{"compound": "PtP₂ (100)/CaZrO₃ (010) heterojunction", "method": "r2SCAN+rVV10 with HSE06 band edges", "VBO (film relative to the substrate) [eV]": 3.05, "CBO (film relative to the substrate) [eV]": -0.82}